DFT results

* Nb6W5Ni in #71: r2SCAN N(E) within ~0.4 eV of EF 0.717 states/eV per atom, arithmetic mean of the Voigt and Reuss shear moduli 89.19 GPa, Young's modulus E in the Hill approximation 237.2 GPa, ν (Hill average) 0.330, polycrystalline longitudinal sound velocity 5.218 km/s, vt (polycrystal) 2.631 km/s